{"formula": "FeB-type zirconium monosilicide", "case": "under -1.6% of biaxial strain in the (001) plane", "xc": "PBE", "electronic density of states near the Fermi level (within about 0.4 eV) [states/eV per atom]": 0.295}
{"formula": "GaAl₂N₃", "sg": "Cmc2₁", "xc": "PBEsol", "lattice parameter a [angstrom]": 3.135, "unit-cell edge length b [angstrom]": 16.29, "cell parameter along the c axis [angstrom]": 5.058}